Compound  Symmetry  Theory  K_0 [GPa]  experiment
TaC  R-3m  r²SCAN  339  TaC (rock salt, Fm-3m): bulk modulus 283 GPa (single crystal, from measured single-crystal elastic constants)
U8NbMo2Tc  Pmmm  r2SCAN+rVV10  191  -
RuAl2  P6222  r²SCAN  184  -
Li3AgPb2Te4  P3m1  r2SCAN+rVV10  39  -
Rb2SnTe4  Pnma  r²SCAN  14  -
Sc4SbSeI4  P2/m  r²SCAN  20  -
ordered Ga0.25Al0.75P  P3m1  r2SCAN+rVV10  91  -
MgZnTe2  P3m1  r2SCAN+rVV10  44  -
MgZn3GaAsSe4  R3m  r²SCAN  62  -
ordered InAs0.5P0.5  I-42d  r2SCAN+rVV10  65  -
Na4Ca4Mn8Sn3Sb5  P4mm  r²SCAN  42  -
Hg3V2O6  P21/c  r²SCAN  32  -
Ta2Fe4InGa  P4/mmm  r²SCAN  157  -
TlPb6MnFeSi6O21  R-3  r²SCAN  51  -
CuCrS2  R-3m  r2SCAN+rVV10  87  -
KFeS2  Pbca  r²SCAN  28  -